Computed values

[rev-vdW-DF2] bare Cu(100), ordered monolayer of the sulfonic acid C18H38O3S (R-SO3H → RSO3* + ½ H2, R = octadecyl), 4.51 molecules per nm², 2 per cell (remark: not checked against measurements): per-molecule reaction energy ΔE_r (from the uncoated surface and gaseous reactant, ΔE_r < 0 favorable) = -2.83 eV, area-normalized reaction energy with respect to the uncoated substrate and the vapor (negative values favorable) = -12.8 eV/nm², work function of the bare surface = 4.81 eV